DFT results

compound & symmetry & case & functional & result \\
\hline
monoclinic Li$_2$S$_2$Se$_2$SnZn & C2 & - & r²SCAN & volume 23 Å³/atom \\
tetragonal HfLi$_2$Zn$_3$ & P4/mmm & - & HSE06 & density of states within about 0.4 eV of the Fermi level 0.393 states/eV per atom \\
tetragonal Mg$_4$NbO$_5$ & I4/m & - & MACE-MPA-0 (machine-learned potential) & volume 10 Å³/atom \\
tetragonal CuIrNi & I4mm & at 10 gigapascals & LDA & volume 11 Å³/atom \\